First-principles data

Within r²SCAN, Zn3MoO6 (R3) (-2% biaxial strain in the (0001) plane) is found to have an energy difference ΔE with respect to the unstrained lattice of 8.149 meV/atom and an average in-plane stress (σxx + σyy)/2 (tensile > 0) of -6.259 GPa.